First-principles data

compound & symmetry & functional & mass density [g/cm³] & average nearest-neighbor distance ⟨d$_{NN}$⟩ [angstrom] & lattice parameter a [angstrom] & cell length c [angstrom] & average distance from the Ge site to its 6 nearest neighbors [angstrom] \\
\hline
Ge$_{4}$SSe$_{3}$ & R$\bar{3}$m, No. 166 & GGA-PBEsol & 5.569 & 2.743 & 3.895 & 38.10 & 2.753 \\